Within r2SCAN+rVV10, the barium gallium bromide Ba6GaBr5 (C2/m, no. 12) is found to have a width of hyperbolic range of 0.00 eV and a mean interband ε2 from 800 to 2500 nm of 9.7.
Within r2SCAN+rVV10 shifted to the HSE06 gap, Ac2Br2Si (P-3m1, no. 164) is found to have a computed onset above band gap of 0.03 eV, an onset of direct absorption at 10 per μm of 1.02 eV, a direct absorption at 589 nm of 20 per μm and an efficiency of an ideal solar cell 0.5 μm thick by direct absorption of 27.1 %.
Within DFT-r2SCAN, the Co-Ir-Pt compound CoIrPt (I4mm, no. 107) is found to have a unscreened plasma energy of free electrons of 6.08 eV, a least unscreened plasma energy over polarisations of 3.54 eV, a plasmonic quality −ε1/ε2 at 633 nm of 0.66, a sunlight absorbed by an opaque piece of 24 %, a daylight through a 10 nm film of 13 % and a width of hyperbolic range of 0.00 eV.
Within DFT-r2SCAN, Cu2ZnMnS4 (I-42m) is found to have a plasma frequency of 2.45 eV, a rms Fermi velocity of 3.62 ×10⁵ m/s, a resistivity times mean free path of 33.7 ×10⁻¹⁶ Ω m², a lowest plasma frequency of 2.37 eV, a highest plasma frequency of 2.59 eV and a resistivity times mean free path along best axis of 32.1 ×10⁻¹⁶ Ω m².
HLuPo (P-6m2, no. 187) was studied in r2SCAN with spin–orbit coupling, where its valence split off energy equals 2.09 eV, its valence spin splitting equals 17 meV, its valence spin splitting coefficient α equals 0.33 eV Å and its conduction spin splitting equals 12 meV.
FeLi2O8P2V (P2_1/m, no. 11) was studied in r2SCAN+U, where its electrons per atom (filled shells, O 2p) equals 5.1 and its band centre from the valence band top (filled shells, O 2p) equals -5.85 eV.
Within r2SCAN+rVV10, AgNTe2 (Cmmm, no. 65) is found to have a mean Bader charge (Ag) of 0.15 e, a mean Bader charge (N) of -0.03 e and a mean Bader charge (Te) of -0.06 e.
Cl2La6S3Si (C2/m, no. 12) was studied in r2SCAN+rVV10, where its formation energy equals -2.07 eV/atom.
C3H6NNaO4 (P2_1/c, no. 14) was studied in r2SCAN+rVV10, where its formation energy equals -0.76 eV/atom.
the Ni-Ru-Rh compound Ni2Ru2Rh (C2/m, no. 12) was studied in DFT-r2SCAN, where its resistivity times mean free path along worst axis equals 11.1 ×10⁻¹⁶ Ω m².
Within DFT-HSE06, the lanthanum gold oxide La4Au2O9 (Pbcn, no. 60) is found to have a computed band gap of 3.68 eV.
the rubidium lead niobium oxide RbPbNbO4 (P2_1/m, no. 11) was studied in DFT-r2SCAN, where its mean Bader charge (Rb) equals 0.88 e, its mean Bader charge (Pb) equals 1.31 e, its mean Bader charge (Nb) equals 2.64 e and its mean Bader charge (O) equals -1.21 e.